DFT results

At the scalar-relativistic CCSD(T) level, an isolated Fe⁰–Kr⁰ atom pair (lowest electronic state found, head-on collision, by centre-of-mass energy) (remark: not checked against measurements; less sure, as one determinant describes the pair poorly) shows a closest-approach distance at 1 eV of 2.376 Å, a closest-approach distance at 3 eV of 1.949 Å and a closest-approach distance at 10 eV of 1.599 Å.
At the HISS level, an As dangling-bond defect (two Ga back bonds) in the near-interface region of the Al2O3/GaAs(001) stack with As-terminated GaAs (0.7 Å into the GaAs from interface 1, the upper As-terminated (001) face of GaAs against Al2O3, total charge 0, reaction: among the atoms of As• + HF, a step that breaks As-As, O-Al and F-H and forms As-H, As-As and Al-F) (remark: one path at one site in one model; an end point may not be fully relaxed; may include a change elsewhere in the stack; not checked against measurements) shows an initial-state energy, EIS, with the lone neutral dangling bond and HF in the gas phase as the energy zero of -0.09 eV and an asymptotic reaction energy (separated reactants to separated products) of 0.20 eV.
At the PBEsol (partly with r2SCAN force constants) + T-matrix and Boltzmann transport level, P on Ga's site in zinc-blende GaAs (F-43m) (charge +1, 1 unpaired electron, no free-carrier scattering, 1e20 defects/cm³) (remark: the same calculation in r2SCAN missed its lab check on dopants that give free carriers; leaves out scattering by the defect's spin or reorientation; from a small supercell, whose images affect the defect strongly) shows a lattice thermal conductivity at 300 K with defect scattering from the mass difference only of 32.9 W/(m·K).
At the ωB97M-V//r2SCAN+rVV10 level, HfCl4 adsorbed on bare tetragonal SrTiO3(001) with TiO2 termination (coverage 0.83 per nm², intact) (remark: not checked against measurements; the real surface's reconstruction is left out) shows an adsorption energy E_ads (negative = exothermic) of -5.53 eV.
At the one-shot HSE06 on r2SCAN+rVV10 orbitals and geometries level, an unsupported (110) nanosheet comprising 8 cationic layers of m-ZrO2 (P21/c) (with 2 H2O taken up on each face per 39 Å² cell) (remark: not checked against measurements; sensitive to the arrangement of H; the k-mesh can miss a band edge) shows an EA (bulk band edge, mean of both faces) of 1.27 eV.
According to r²SCAN, a defect pair of a substitutional germanium dopant and a substitutional sulfur dopant (GeSi–SSi) in diamond cubic silicon (charge 0) (remark: such values missed their lab check; one k-point can split like atoms by about 0.3 eV; the frozen core may make Si's shifts 10 to 20% too large) has an initial-state EB(defective) − EB(pristine) for Si 2p, averaged over 3 atoms 3.0 Å from the defect center of 0.08 eV, a mean Si 2p BE shift vs. defect-free bulk in the initial-state approximation (2 atoms 3.1 Å from the defect centre, lower-valued of 2 groups at this distance) of 0.70 eV, a Si 2p BE(defective) − BE(pristine), initial state only, single atom, higher-valued of 2 kinds of site at 3.1 Å from the defect centre of 0.80 eV, an initial-state EB(defective) − EB(pristine) for Si 2p, averaged over 5 atoms 4.0 Å from the defect center of 0.14 eV, an initial-state EB(defective) − EB(pristine) for Si 2p, averaged over 3 atoms 4.8 Å from the defect center of -0.01 eV and a Si 2p initial-state CLS (binding-energy scale, perfect-crystal reference) of one atom at a distance of 4.9 Å from the defect centre of 0.10 eV.
According to optB88-vdW//rev-vdW-DF2, the elementary step SiCl3CH3* → CH3* + SiCl3* on NiSi(111) with mixed Ni/Si termination (remark: not checked against measurements) has a ΔEr (each adsorbed species calculated separately) of -1.16 eV.
At the RPBE//rev-vdW-DF2 level, the reaction MoO2Cl2* + Si* → MoO2Cl* + SiCl* on Mo(111) (remark: the top lies below the separated reactants or products) shows an Ea relative to separately adsorbed reactants of 0.27 eV.
According to ωB97M-V//ωB97X-D3(BJ), the gas-phase dissociative electron attachment e⁻ + IrMeF2 → IrMeF + F⁻ (remark: not checked against measurements; a ground state's spin is unsure) has an Eth (thermochemical, 0 K) of 1.18 eV.
At the HSE06 on r2SCAN geometries level, an O atom (bonded to 2 Ga and 1 Zn at 1.86 to 2.07 Å) in amorphous In-Ga-Zn oxide (In:Ga:Zn = 4:2:3) (defect-free, quenched sample 2) (remark: such values missed their lab check; a learned potential made the glass; the sign means little, as η is near 1) shows a ¹⁷O quadrupolar coupling constant C_Q of 4.86 MHz.
At the r2SCAN ΔSCF level, a defect pair of aluminum on the hafnium site and tin on the hafnium site (AlHf–SnHf) in m-hafnium dioxide (charge -3, atom: O with 1 Al at 1.84 Å, 1 Hf at 2.05 Å and 1 Sn at 2.21 Å, 1.8 Å from the defect) (remark: such values missed their lab check) shows an O 1s core-level shift relative to the same site in the perfect crystal of -1.26 eV, an O 1s core-level shift with respect to the site-averaged pristine bulk value of -1.51 eV, an O 1s initial-state CLS vs. the equivalent site in defect-free bulk of -1.14 eV and a final-state contribution to the O 1s core-level shift relative to the same site in the perfect crystal of -0.12 eV.
According to HSE, silicon at an interstitial site (Si_i) in ferroelectric LN (remark: the guest may have taken a host atom's site; this charge state isn't settled) has a nearest-neighbour Si–O distance, charge state +4 of 1.79 Å.
According to HSE, oxygen vacancy near the a-Al2O3/a-SiO2 interface (1.2 Å into the amorphous Al2O3 from interface 1, at a site bonded to 3 Al) (remark: one site in one model; a nearby site is lower; a lower state of another sort isn't counted; includes a wider rearrangement of the stack; a lower structure may be missing; this method missed its lab check) has an effective correlation energy U_eff at charge state +1 of -0.40 eV.
According to detailed balance with unit sticking on r2SCAN+rVV10//rev-vdW-DF2, CH3N(CH3)CH2C(CH3)O/Cu(111) (remark: the same calculation in rev-vdW-DF2 missed its lab check on binding energies) has a log10 of the rate constant for desorption in s⁻¹ at 200 °C of 5.9, a log10 of the rate constant for desorption in s⁻¹ at 300 °C of 8.0 and a log10 of the rate constant for desorption in s⁻¹ at 400 °C of 9.4.
At the r2SCAN+rVV10 with PBEsol's Born charges and ε∞ level, SrSnO3 with the perovskite structure ((001) film at +1% biaxial strain, space group Pnma, pseudocubic axes a ≤ b, single domain at 0 K and fixed strain) (remark: not checked against measurements) shows an average static permittivity ⟨εs⟩ of 16.6, a static dielectric constant εs normal to the film plane of 15.8, a static κ along the a axis of 16.9, a b-axis static dielectric constant of 16.9 and a static permittivity εc of 15.8.
According to r²SCAN, an O atom (bonded to 2 In, 1 Ga and 1 Zn; 3.82 Å from the defect) at interstitial H (charge -1; as a hydroxyl; nearest metals Ga at 2.5 Å, In at 2.6 Å, Zn at 2.8 Å, Zn at 2.9 Å and In at 3.1 Å) in amorphous InGaZnO4 (remark: such values missed their lab check; a learned potential made the glass; it may ionize in a larger cell; metals trap two of the electrons, and in HSE06 such forms are almost never as stable as charge +1) has a ¹⁷O quadrupolar coupling constant C_Q of -2.72 MHz and an asymmetry parameter η of the electric field gradient tensor of 0.37.